bare, unpassivated (100) TiN, C atom (in C3H8N; bonded to 2 H, N and C) of the adsorbed product of the step Zr(NEtMe)4 → Zr(NEtMe)3* + NEtMe*, coverage 0.86 per nm² by r²SCAN on r²SCAN+rVV10 geometries (remark: the product may have lower forms) → Bader charge of C (ground state) 0.45 e
OOH on PF3-precovered Ru(0001) (2.9 PF3/nm²), 1.02 nm² cell by rev-vdW-DF2 (remark: this method missed its lab check on clean surfaces; an adsorbed state may be short-lived) → formation energy (against H2O(g) and H2(g)) 2.60 eV
2H-phase WS2 (P63/mmc) with 1% Te-for-S substitution (dopant concentration 3.7×10²⁰ cm⁻³), bulk layered crystal, periodic array of neutral dopants, at the undoped r2SCAN+rVV10 lattice, no spin-orbit coupling by r²SCAN on r²SCAN+rVV10 geometries (remark: the same calculation in HSE06 missed its lab check) → computed change in the band gap on doping (between the host-like band edges) -0.018 eV
alpha-Al2O3 (space group R-3c), F on O's site, net spin 1 μB at charge 0 and 0 μB at charge -1 by HISS (remark: one charge is never the lowest (negative U); it has rearranged away from the named sites; one vibration describes it poorly; such values missed their lab check) → Huang Rhys factor (charge 0, from the geometry of charge -1) 71, effective phonon energy (charge 0, along the 0/-1 configuration coordinate) 37 meV, Huang Rhys factor (charge -1, from the geometry of charge 0) 49, effective phonon energy (charge -1, along the 0/-1 configuration coordinate) 39 meV, emission width at 0 K (hole capture at charge -1) 0.74 eV
m-hafnium oxide, complex formed by the H interstitial and a Nb-for-Hf substitution, net spin 0 μB at charge 0 and 1 μB at charge -1 by HSE06 (remark: such values missed their lab check) → relaxation energy (charge 0, from the geometry of charge -1) 0.92 eV, Huang Rhys factor (charge 0, from the geometry of charge -1) 18, effective phonon energy (charge 0, along the 0/-1 configuration coordinate) 43 meV, relaxation energy (charge -1, from the geometry of charge 0) 0.91 eV, Huang Rhys factor (charge -1, from the geometry of charge 0) 19, effective phonon energy (charge -1, along the 0/-1 configuration coordinate) 42 meV
a shorted capacitor of polar (Pca21) ZrO2 (001) between Ti-ended TiN(111) electrodes, 8 cation planes thick, rock-salt TiN strained to fit the film, abrupt single-domain model, polarization counted from cubic fluorite, with 1/2 N added for each outermost cation at its top interface, polarized toward the top interface by PBEsol with a finer k-mesh on r²SCAN+rVV10 geometries (remark: not checked against measurements; includes any change in the interface's reconstruction) → energy change from the stoichiometric interface (relative to N2 at 0 K, uncorrected) -3.84 eV per N added
Be-substituted Si3Ge (P-4m2, 6.25% of Ge atoms replaced, dopant density 7.5×10²⁰ cm⁻³), ordered alloy, periodic array of neutral dopants, at the undoped r2SCAN lattice, no spin-orbit coupling by HSE06 on r²SCAN geometries (remark: not checked against measurements) → Fermi level below the valence band edge 0.425 eV, Fermi level below the conduction band edge 1.207 eV
HfZrO4 (space group P21), Zn on Zr's site, an ordered alloy by G0W0 from r²SCAN + r²SCAN relaxation energies (remark: the host's gap may be too narrow; the carriers probably lie mostly on the host's atoms; not converged with the cell's size; not checked against measurements) → transition level above valence band (0/-2) 1.24 eV
gas-phase reaction TaH(CH3O)4 + H2 → TaH2(CH3O)3 + CH3OH by r²SCAN-D4//ωB97X-D3(BJ) (remark: the same calculation in ωB97M-V missed its lab check on activation energies; the saddle lies below the separated products) → activation enthalpy at 298 K (from separated reactants, singlet path) 113.1 kJ/mol
amorphous 1:4:1 indium-gallium-zinc oxide, O atom (bonded to 2 Ga and 1 Zn at 1.82 to 2.22 Å), defect-free, quenched sample 5 by r²SCAN with semicore states (remark: such values missed their lab check; a learned potential made the glass; the sign means little, as η is near 1) → quadrupole coupling C_Q of ¹⁷O 5.73 MHz
XeF2 on the (111) face of fluorinated bixbyite In2O3 with 3.4 bridging F/nm², coverage 0.56 per nm², intact by rev-vdW-DF2//r²SCAN+rVV10 (remark: not checked against measurements; at best metastable, as a reacted form is lower in r2SCAN+rVV10) → adsorption energy (negative if bound) -0.69 eV
a shorted capacitor of tetragonal (P4mm) BaTiO3 (001) between Pt(001) electrodes, 17 cation planes thick, ending in TiO2, fcc Pt strained to fit the film, abrupt single-domain model, with Nb in place of all the outermost cations at its top interface, polarized toward the top interface, reached by spontaneous reversal from the opposite polarity by RPBE on r²SCAN+rVV10 geometries (remark: the same calculation in HSE06 missed its lab check) → electron barrier (interface that the polarization points away from) 0.34 eV, electron barrier (interface that the polarization points toward) 0.55 eV, hole barrier (interface that the polarization points away from) 1.57 eV, hole barrier (interface that the polarization points toward) 1.37 eV